| Crystal | Symmetry | Case | Theory | Remark | Result |
|---|---|---|---|---|---|
| amorphous indium-gallium oxide (1:1 In:Ga) | - | O atom (of those within 4 Å) whose 1s level changes most at interstitial H (charge -1) | HSE06 ΔSCF on r2SCAN geometries | not checked against measurements; a learned potential made the glass; without the cell's charged background, about 0.2 eV higher per unit of positive charge; some sites include a lasting rearrangement of the glass; most sites probably have a lower form | site-averaged oxygen 1s core-electron binding energy shift (ΔCEBE) for the 5 sites bonded to 3 indium and 1 gallium atoms, relative to the oxygen mean in the defect-free film -0.38 eV; site-averaged oxygen 1s core-electron binding energy shift (ΔCEBE) for the 11 sites bonded to 1 indium and 2 gallium atoms, relative to the oxygen mean in the defect-free film -0.22 eV |
| α-cristobalite SiO2(101) with 4.9 single silanols per nm² | - | reaction Ta-O-H* + LaCp3 → Ta-O-La(C5H5)2* + CpH (next cycle's ligand exchange; following O-H* + TaCl5 → O-TaCl4* + HCl and then O-TaCl4* + H2O → O-TaCl3(OH)* + HCl and then O-TaCl3(OH)* + H2O → O-TaCl2(OH)2* + HCl and then O-TaCl2(OH)2* + H2O → O-TaCl(OH)3* + HCl and then O-TaCl(OH)3* + H2O → O-Ta(OH)4* + HCl; the grafted Ta is bonded to one O and one OH of the surface), 1.63 nm² cell | r2SCAN+rVV10 | - | Δμ⊥ per cell after the step vs. the surface before it (positive outward, any gas product removed) -0.20 e Å |
| AlH(CH3)2/IrAl(110) adsorption system (Al/Ir-terminated, 2.9 CH2CHCH2/nm² preadsorbed) | - | 1.02 nm² of surface per periodic cell | RPBE//rev-vdW-DF2 | the same calculation in rev-vdW-DF2 missed its lab check on clean surfaces; a bond is so stretched that an adsorbate may be little more than its pieces; it may split as it lands | adsorption energy penalty vs. the clean surface (positive = weaker binding) 0.44 eV |
| vanadium trialuminide | I4/mmm, tetragonal | chemical (antisite) disorder, D0₂₂, long-range order parameter S = 0.00 (S = 1 fully ordered, S = 0 random), ferromagnetic starting moments | GGA-PBEsol | a cell changed shape, which a film might not allow | average local moment magnitude 0.00 μB; largest local magnetic moment magnitude 0.23 μB |
| reaction Al(CH3CH(CH2)CH3)Cl2* → Al(CH3CH(CH2)CH3)Cl* + Cl* on Al/Cu-terminated η2-CuAl(001) (axes b < c < a) | - | - | harmonic transition-state theory on r2SCAN+rVV10//rev-vdW-DF2 | the same calculation in rev-vdW-DF2 missed its lab check on barriers | log10 of the rate constant of the forward reaction in s⁻¹ at 200 °C 5.7; log10 of the rate constant of the forward reaction in s⁻¹ at 300 °C 7.0; log10 of the rate constant of the forward reaction in s⁻¹ at 400 °C 7.9; log10 of the backward rate constant in site⁻¹ s⁻¹ at 300 °C and unit coverages 10.0; common logarithm of the reaction probability per molecule striking the surface from the gas at 300 °C 0.0 |
| α-quartz germanium oxide | P3121, trigonal | complex of an interstitial H atom and a vacancy on the Ge sublattice, defect charge 0, C1 point symmetry | HSE06 at r2SCAN's lattice | - | d(H–O) at the defect 0.966 Å; d(H···O) from the defect H to the closest acceptor it faces 1.986 Å; length of the defect's O-O bond 1.441 Å |
| fluorinated (-111) surface of monoclinic HfO2 with 18.3 F atoms per nm² | - | reaction Hf(NH2)4* → Hf vacancy + Hf(NH2)4(g) at a top Hf atom (originally bonded to 6 F; already out on the surface, 6.3 Å from its lattice site), after surface restructuring, in a cell of 1.31 nm² | ωB97M-V//r2SCAN+rVV10 | not checked against measurements; the surface has many rebuilt forms, and lower ones may exist; the surface is metastable, as it has a lower form | E_des(etch product) 4.22 eV |
| layered hexagonal AlN with Hf donors on 6.25% of the cation sublattice and compensating metal-site vacancies on 2.08% of it, flat layers imposed | - | 0% biaxial strain relative to the wurtzite phase's (0001) plane, one Al44Hf3N48 SQS cell | HSE06 on r2SCAN+rVV10 geometries | not checked against measurements | valence band maximum relative to that of the wurtzite film, aligned at the anions 0.10 eV; bottom of the conduction band relative to that in the wurtzite film after aligning at the anion sites 0.09 eV |
| substitutional N on an O site near the amorphous Al2O3/amorphous InGaZn4O7 interface | - | 6.4 Å into the amorphous InGaZn4O7 from interface 1, at a site bonded to 1 Ga + 1 In + 2 Zn, Fermi level at the VBM of amorphous InGaZn4O7, against N2 molecules and O2 molecules | HISS | one site in one model; includes a wider rearrangement of the stack; not checked against measurements | formation energy (q = +2) 0.32 eV; formation energy (q = +1) 2.23 eV |
| H interstitial near the amorphous HfO2/amorphous In2O3 interface | - | within amorphous In2O3, 4.9 Å off interface 1, attached to 1 O in charge state q = +1, to 1 In in charge state q = -1 | HSE06 hybrid DFT | one site in one model | net spin polarization N↑ − N↓ in charge state +1 0.00 μB; d(H–O), shortest bond of the H atom, q = +1 0.974 Å; IAO charge of the H atom, charge state +1 0.39 e |
| HfO2 | Pca21 | La on Hf's site next to Ta on Hf's site, in its lowest form at each charge | HSE06 hybrid DFT | its two charges lie on unlike sites or axes; not checked against measurements | trap level Et − Ev (0/-) 4.80 eV; rate of change with pressure of ET − EV for the (0/-1) level 12 meV/GPa; ∂(E_CBM − ε(0/-1))/∂P -3 meV/GPa |
| clean Nb(110) surface after uptake of 1.1 Br atoms/nm² | - | reaction 1/2 Br2(g) → Br(surface), simulation cell with a 0.92 nm² cross-section parallel to the surface | rev-vdW-DF2//r2SCAN+rVV10 | r2SCAN+rVV10 missed its lab check | average reaction energy from zero to this coverage -3.19 eV |
| amorphous indium gallium zinc oxide with an atomic ratio of In:Ga:Zn = 3:2:1 | - | Ga atom (bonded to 4 O; 3.20 Å from the defect) at interstitial H (charge -1; as a hydroxyl; nearest metals Zn at 2.4 Å, Ga at 2.4 Å, Ga at 2.5 Å, Ga at 2.7 Å and In at 2.9 Å) | LAK on r2SCAN geometries | such values missed their lab check; a learned potential made the glass; metals trap two of the electrons, and in HSE06 such forms are almost never as stable as charge +1; includes a lasting rearrangement of the glass | ⁷¹Ga quadrupole coupling C_Q (eQV_zz/h) 11.1 MHz |
| amorphous indium gallium zinc oxide with an atomic ratio of In:Ga:Zn = 1:2:1 | - | O atom (neighbours Ga at 1.82 Å (which has 4 O), Ga at 1.85 Å (4 O), In at 2.30 Å (4 O); 3.62 Å from the defect) at an O vacancy (charge 0; the missing O was bonded to 1 In and 3 Ga; nearest metals Ga at 1.4 Å, In at 2.0 Å, Ga at 2.3 Å, Ga at 2.6 Å and Ga at 3.5 Å), 1 eV line broadening, absolute energy scale set by the measured peak of ZnO | r2SCAN with a full core hole | such values missed their lab check; a learned potential made the glass | photon energy at which the O K-edge absorption cross section first reaches 0.25 Mb 531.88 eV; absorption-weighted mean photon energy ⟨E⟩ at the O K edge from 528 to 548 eV 538.64 eV; O K-edge XANES peak energy (peak 1 of 3) 533.2 eV; O K-edge absorption peak energy (2nd of 3 peaks) 536.4 eV; position of the 3rd of 3 oxygen K-edge X-ray absorption peaks 539.4 eV |
| Si(100)-(2×1) slab with one NH2 at the same end of every dimer in a row and one H at the opposite end | - | F atom (in F4S, which has no bond to the surface; bonded to S; one of 2 alike) of reacted SF6 (split into F4S (with no bond to the surface) and 2 × F (on Si)), adsorbed at a surface density of 0.85 × 10¹⁴ per cm² | r2SCAN on r2SCAN+rVV10 geometries | other products may be lower; less sure, as electrons probably drifted into a level that the hole pulls down | Bader charge on F in the core-hole state, including the charge of the hole 0.05 e; gain in QTAIM electron population of the adsorbate due to the core hole (exaggerates the charge transfer) 0.29 |
| HfO2/SiO2 on s-Si0.5Ge0.5(001) (pseudomorphic to Si) | - | O vacancy (charge 0; 0.1 Å into the amorphous SiO2 from the Si0.5Ge0.5/SiO2 interface at the channel's upper face; nearest its centre are Si at 1.3 Å, Si at 1.3 Å and O at 2.2 Å) in a stack | PBEsol on HSE06 geometries | atoms' shifts narrowly missed their lab check; one small model of the interface; the alloy is an ordered stand-in | defect-induced initial-state Si 2p binding-energy shift averaged over 2 atoms 1.3 Å from the defect center -0.20 eV; initial-state contribution to the defect-induced O 1s binding-energy shift of an atom 2.2 Å from the defect's center 0.10 eV; initial-state contribution to the defect-induced O 1s binding-energy shift of an atom 2.3 Å from the defect's center 0.10 eV; defect-induced initial-state Ge 2p binding-energy shift averaged over 2 atoms 3.1 Å from the defect center 0.03 eV; initial-state contribution to the defect-induced Si 2p binding-energy shift of an atom 3.2 Å from the defect's center 0.06 eV; initial-state contribution to the defect-induced Ge 2p binding-energy shift of an atom 3.3 Å from the defect's center 0.06 eV |
| zb-AlN:Be,Si with Be on 8.33% and Si on 8.33% of cation sites | - | relaxed lattice parameters and positions (zero stress), one Al40Be4Si4N48 SQS, no configurational averaging | GGA-PBEsol | not checked against measurements | E − Ewz 16.8 meV per formula unit |
| β-Ga2O3 | C2/m | Ti on Ga's site next to Zn on Ga's site, in its lowest form at each charge | DD-r2SCAN | the supercell may bias an open shell's anisotropy; not checked against measurements | minimum eigenvalue of the elastic dipole tensor P(q = -1), electron chemical potential at the VBM (positive for a defect that expands the host) 7.2 eV; median eigenvalue of Pij for q = -1 and EF = Ev (positive = lattice expansion) 7.7 eV; largest principal value of the elastic dipole tensor in charge state -1 with the Fermi level at the VBM (positive for lattice expansion) 9.7 eV |
| C migration toward the surface in a ferromagnetic Ni(111) slab | - | C coverage 2.1 nm⁻², lowest-energy subsurface site (depth ≤ 2.15 Å) → lowest-energy adsorption site | BEEF-vdW on rescaled rev-vdW-DF2 geometries | the same calculation in rev-vdW-DF2 missed its lab check | effective barrier for the overall process, ZPE not included 1.20 eV |
| gaseous MnEt(CO)4 | - | name: tetracarbonyl(ethyl)manganese | ωB97M-V//ωB97X-D3(BJ) | - | proportion of Mn 3d character in the extra electron's orbital at the rearranged anion geometry 46 %; proportion of C 2p character in the extra electron's orbital at the rearranged anion geometry 28 %; proportion of O 2p character in the extra electron's orbital at the rearranged anion geometry 13 %; proportion of C 2s character in the extra electron's orbital at the rearranged anion geometry 5 %; proportion of the rearranged anion's extra-electron orbital not accounted for by shells occupied in the isolated atoms 5 %; excess-electron orbital RMS radius, rearranged anion 1.7 Å |
| GaN(0001) with θ(Cl) = 3/4 ML, 1 ML being one per top Ga | - | one impact of a neutral 35 eV Ar atom, perpendicular impact on a slab at 0 K, lateral offsets of 1.42 Å from Cl lying 1.8 Å above the uppermost host atom and 0.16 Å from Ga lying 0.1 Å below it, depth positive below that atom | r2SCAN molecular dynamics | one trajectory, not a mean | projectile dNN (t = 34.6 fs) 1.73 Å; projectile dNN (t = 39.3 fs) 1.65 Å; projectile dNN (t = 58.1 fs) 2.14 Å; projectile dNN (t = 108.5 fs) 2.41 Å; projectile dNN (t = 147.5 fs) 2.96 Å; projectile dNN (t = 172.2 fs) 3.79 Å |
| dissociation of adsorbed CoH(PF3)4 into adsorbed CoH(PF3)3 and PF3 on the Co/Si-terminated CoSi(100) surface bearing 2.6 N(CH3)2 per nm² | - | 1.56 nm² of surface per periodic cell | harmonic transition-state theory on RPBE//rev-vdW-DF2 | only an estimate, as no saddle converged; may be too fast, as any rise to the separated fragments isn't counted | log10(sr) at 300 °C, with sr the reactive sticking coefficient without blocking by the layer -33.0 |
| HF2⁻-mediated Si–O bond scission in the SiO2 model cluster SiF3-OSi(OH)3 in water | - | associative path, 1 extra explicit water, 1 M etchant | B3LYP-D4/C-PCM | this method missed its lab check; with so few waters the barrier may be far off | rise in G at 25 °C evaluated between the same two points as the ωB97M-V barrier 39.7 kJ mol⁻¹ |
| bare Ir(111) | - | band of the rock of CH3 bonded to Ir (2 modes per cell) at the reacting site after the step SiMe3* → SiMe2* + Me* (earlier: SiMe3(NMe2) dissociates at its bond to NMe2), 1.0 nm² cell | GGA-PBEsol | such values missed their lab check in r2SCAN+rVV10; the product may have lower forms | mean harmonic wavenumber weighted by IR intensity 726 cm-1 |
| wurtzite aluminium nitride | P63mc, hexagonal | complex of a S atom occupying a N lattice site and a Mg atom occupying an Al lattice site, charge +1, spin 1/2, about Cs symmetry, nucleus: S with 3 Al at 2.19 to 2.22 Å and 1 Mg at 2.35 Å, part of the defect, 3.16 Å from the atom with the most spin | PBEsol on HSE06 geometries | the sign means little, as η is near 1 | CQ(³³S) -3.81 MHz |
| rutile titania | - | Pd atom occupying a Ti lattice site, charge -1, spin 1/2, about D2h symmetry | HSE06 hybrid DFT | - | total spin-up minus spin-down population of the O atoms 0.20 electrons; total spin-up minus spin-down population of the Pd atoms 0.64 electrons; total spin-up minus spin-down population of the Ti atoms 0.17 electrons |
| Al(C2H5)3 on Al-terminated RuAl(100) with 11.2 F atoms per nm² preadsorbed | - | 1.07 nm² of surface per periodic cell | rev-vdW-DF2 | the layer rearranges into a higher form than its reference, and a lower one may exist; it may split as it lands | net QTAIM charge on the adsorbate 0.22 e; change in work function due to adsorption -0.81 eV; wavenumber of the stiffest harmonic adsorbate mode 3054 cm-1 |
| step BH3* + Cl* → BH2* + HCl* on Ru(0001) with a preadsorbed Cl coverage of 5.9 nm⁻² | - | 1.02 nm² of surface per periodic cell | r2SCAN+rVV10//rev-vdW-DF2 | not checked against measurements | reaction energy E_rxn, non-interacting separate adsorbates 0.72 eV |
| 4H-carborundum | - | complex of a vanadium atom occupying a Si lattice site and a Si antisite on the C site, 4H polytype, charge -1, spin 1, on the quasi-cubic site of C and the quasi-cubic site of Si, about C3v symmetry, nucleus: Si with 3 Si at 2.17 to 2.18 Å and 1 V at 2.28 Å, part of the defect, 2.28 Å from the atom with the most spin | HSE06 hybrid DFT | - | ∫(ρ↑ − ρ↓) dV over the atom's Voronoi cell 0.001 electrons; Ns↑ − Ns↓ in the atom's PAW sphere -0.009 electrons; p contribution to the site's PAW-sphere spin magnetisation -0.016 electrons; d contribution to the site's PAW-sphere spin magnetisation 0.012 electrons |
| H-covered InN(0001) | - | reaction GeH4(g) + H* → GeH3* + H2(g) (exchange with a surface group; the molecule's H atom bonds to the surface group's H atom, and the rest of the molecule stays on the surface) at a surface In atom, H on three top atoms in four, 1.30 nm² cell | RPBE//r2SCAN+rVV10 | not checked against measurements | activation energy from the adsorbed state 0.90 eV; transition state energy with respect to the isolated reactants 0.85 eV; reverse barrier from the adsorbed products 0.99 eV |
| the reaction Ni(CH2CHCH2)(Cp)* → Ni(Cp)* + CH2CHCH2* on Al/Ni-terminated NiAl(110) precovered with 12.8 Al per nm² | - | 0.94 nm² cell | harmonic transition-state theory on rev-vdW-DF2 | this method missed its lab check on clean surfaces' barriers; the surface itself rearranges; the barrier may be far too high, as the path may not begin at the reactant's lowest pose; may be too fast, as any rise to the separated fragments isn't counted | log10 of the rate constant of the forward reaction in s⁻¹ at 200 °C -3.6; log10 of the rate constant of the forward reaction in s⁻¹ at 300 °C -0.6; log10 of the rate constant of the forward reaction in s⁻¹ at 400 °C 1.4 |
| amorphous In-Ga-Zn oxide (In:Ga:Zn = 4:1:1) | - | O atom (bonded to 2 Ga and 1 Zn; to 2 Ga and 2 Zn without the defect; 3.73 Å from the defect) at interstitial H (charge -1; as H on metal; nearest metals In at 1.8 Å, In at 2.1 Å, Zn at 3.0 Å, In at 3.1 Å and In at 3.4 Å) | r2SCAN meta-GGA | such values missed their lab check; a learned potential made the glass; usually not the lowest form at this charge | C_Q (e²qQ/h) of ¹⁷O -4.37 MHz; asymmetry parameter η of the electric field gradient tensor 0.76 |